First-principles data

α-cristobalite SiO$_{2}$(101) slab bearing 4.9 single silanols (≡Si-OH) per square nanometer of surface, band of the wag of CH2 bonded to two C (mixed with the twist of CH2 bonded to two C; 4 modes per cell) at the reacting site after the step O-H* + Ir(EtCp)(cod) → O-Ir(cod)* + EtCpH (cod = 1,5-cyclooctadiene), cell area 1.6 nm² / r2SCAN+rVV10 (remark: such values missed their lab check in r2SCAN+rVV10; the product may have lower forms) / intensity-weighted mean harmonic frequency: 1339 cm-1
β-Si3N4(10-10) with 4.5 NH2 and 4.5 NH per nm², band of the symmetric N-H stretch of weakly hydrogen-bonded NH2 bonded to Si (one mode per cell) at the reacting site after the step N-H* + Hf(NMe2)4 → N-Hf(NMe2)3* + HNMe2, 1.3 nm² cell / r2SCAN+rVV10 (remark: such values missed their lab check in r2SCAN+rVV10; the product may have lower forms) / harmonic frequency ω: 3441 cm-1 / harmonic wavenumber with deuterium substituted for hydrogen: 2489 cm-1
alpha-Al$_{2}$O$_{3}$ (R$\bar{3}$c), complex formed by a gallium dopant on an aluminum site and a carbon dopant on an aluminum site, charge +2, C1 symmetry, local vibrational mode: the 2nd highest of 3 / r2SCAN (remark: its lab check passed, but had no case like this; a nearby empty level may soften the modes too much) / harmonic frequency ω: 1383 cm-1 / harmonic frequency with ¹³C substituted for ¹²C at the defect C atom: 1343 cm-1
clean Si(001)-2×1, band of the antisymmetric Si-Cl stretch of Cl bonded to Si (2 modes per cell) at the reacting site after the step SiHCl3(g) → SiCl3* + H* (at the two atoms of one dimer (bare Si and bare Ge)), 2.4 nm² cell / PBEsol (remark: the product may have lower forms) / intensity-weighted mean harmonic frequency: 558 cm-1
wurtzite GaN (P63mc), S on N's site next to a vacancy of Ga, charge +1, C3v symmetry, local vibrational mode: the only one, 2-fold degenerate, in a phonon gap / HSE06 at r2SCAN's lattice (remark: its lab check passed, but had no case like this; the ground state's spin is unsure) / harmonic frequency ω: 357 cm-1
hydroxylated monoclinic HfO2(-111), with 2.3 terminal OH and 2.3 bridging OH per nm², band of the umbrella of CH3 bonded to Al and Hf (one mode per cell) at the reacting site after the step O-H* + AlMe3 → O-AlMe2* + CH4, 1.3 nm² cell / r2SCAN+rVV10 (remark: such values missed their lab check in r2SCAN+rVV10; the product may have lower forms) / harmonic frequency ω: 1260 cm-1 / harmonic wavenumber with deuterium substituted for hydrogen: 965 cm-1
alpha-quartz GeO$_{2}$ (P3$_{1}$21), complex formed by hydrogen at an interstitial site and the germanium vacancy, charge -3, C1 symmetry, local vibrational mode: the highest of 3, mainly a stretch of O-H / PBEsol at r2SCAN's lattice (remark: rough, as the stretch pulls hard on its neighbours) / harmonic mode frequency ω (72-site supercell, Brillouin zone sampled at one point): 1484 cm-1
bare Al(111), band of the skeletal bend at C bonded to Mo and O (mixed with the skeletal bend at Mo bonded to three Al and five C; the 3rd highest in wavenumber of 4 such; 2 modes per cell) at the reacting site after the step Mo(CO)6 → Mo(CO)5* + CO*, 1.1 nm² cell / rev-vdW-DF2 (remark: such values missed their lab check in r2SCAN+rVV10; the product may have lower forms) / intensity-weighted mean harmonic frequency: 364 cm-1
bare (0001)-oriented Ru, band of the bend of CH bonded to two C and Ru (mixed with the skeletal bend at Ru bonded to 10 C; skeletal bend at CH bonded to two C and two Ru; the 6th highest in wavenumber of 6 such; one mode per cell) at the reacting site after the step RuCp2 → C10H9Ru* + H* (RuCp2 dissociates at a C-H bond of a ring), cell area 1.0 nm² / rev-vdW-DF2 (remark: such values missed their lab check in r2SCAN+rVV10; the product may have lower forms) / harmonic frequency ω: 777 cm-1
monoclinic ZrO$_{2}$, complex formed by a calcium dopant on a zirconium site and a carbon dopant on an oxygen site, charge +4, at a 3-fold site of O, C1 symmetry, local vibrational mode: the 2nd highest of 4 / RPBE at r2SCAN's lattice (remark: its lab check passed, but had no case like this) / harmonic frequency ω: 1414 cm-1
2H-WSe$_{2}$, complex formed by a phosphorus dopant on a selenium site and a nitrogen dopant on a selenium site, 2H polytype, at the measured lattice, charge 0, C1 symmetry, local vibrational mode: the 2nd highest of 7 / r2SCAN / harmonic frequency ω: 598 cm-1 / ν̃_harm (¹⁴N → ¹⁵N at the defect's N): 579 cm-1
3C-GaP, complex formed by hydrogen at an interstitial site and a nitrogen dopant on a phosphorus site, charge -1, C2v symmetry, local vibrational mode: the 3rd highest of 6, a bend or wag of H across its bonds to Ga and Ga / PBEsol at r2SCAN's lattice (remark: the cell may be too small) / harmonic mode frequency ω (64-site supercell, Brillouin zone sampled at one point): 747 cm-1
wurtzite ZnO, complex formed by the zinc self-interstitial and a nitrogen dopant on an oxygen site, charge +1, C1 symmetry, local vibrational mode: the 2nd highest of 3 found about its light atoms / HSE06 at r2SCAN's lattice (remark: its lab check passed, but had no case like this; may lie within the host's longitudinal optical band) / harmonic frequency ω: 613 cm-1
cubic Y$_{2}$O$_{3}$ (Ia$\bar{3}$), complex formed by the oxygen vacancy and an aluminum dopant on an yttrium site, charge 0, C1 symmetry, local vibrational mode: the only one found about its light atoms, mostly of atoms other than the defect's Al / PBEsol at r2SCAN's lattice (remark: its lab check passed, but had no case like this; may lie within the host's longitudinal optical band) / harmonic frequency ω: 597 cm-1
amorphous InGaZnO$_{4}$ with 6.9 OH/nm², gain peak (mostly the bend of OH bonded to Ga and In) in the infrared difference spectrum (after less before, reacting groups only, field normal to the surface, 20 cm-1 line width) of the step O-MoO2Cl* + H2O → O-MoO2(OH)* + HCl (earlier: MoO2Cl2 binds at O-H and loses Cl as HCl), cell area 1.2 nm² / r2SCAN+rVV10 (remark: such values missed their lab check in r2SCAN+rVV10; one small patch, and a learned potential made the glass; the product may have lower forms) / harmonic frequency ω: 1067 cm-1
bare (110)-oriented Mo, band of the symmetric C-H stretch of CH2 bonded to C and three Mo (one mode per cell) at the reacting site before the step Et* + H* → C2H6 (earlier: C2H6 dissociates at a bond to H), cell area 1.1 nm² / PBEsol (remark: such values missed their lab check in r2SCAN+rVV10) / harmonic frequency ω: 2517 cm-1